Calculated properties

## GeSbSe (C2/m), 2D sheet, 2 monolayers
vdW-DF3-opt1 results
electron affinity χ: 4.48 eV

## ScBr<sub>3</sub>, 2D sheet
DFT (PBEsol) results
electron affinity χ: 4.14 eV

## (110)-oriented HfNiGe surface (F-43m), d<sub>slab</sub> = 12.3 Å
HSE06 hybrid DFT results
electron affinity χ: 3.81 eV

## (10-10)-oriented ScGaAl<sub>2</sub>O<sub>6</sub> surface (P-3m1), d<sub>slab</sub> = 10.9 Å
vdW-DF2 results
electron affinity χ: 3.91 eV

## MgTl2SiSe4 (I-42m), (100) surface, 11.9 Å film
r2SCAN meta-GGA results
electron affinity χ: 4.91 eV

## Al2BP2As (I-4m2), (100) surface, 3.6 Å film
DFT (PBEsol) results
electron affinity χ: 3.60 eV

## Fr2Se (Fm-3m), (110) surface, 11.9 Å film
GAM results
electron affinity χ: 2.12 eV

## ScInS<sub>2</sub>, slab model of the (11-20) surface, thickness: approx. 7 Å, indexing: ordered cell, substitution: Te for outermost S
DFT-LDA results
electron affinity χ: 4.18 eV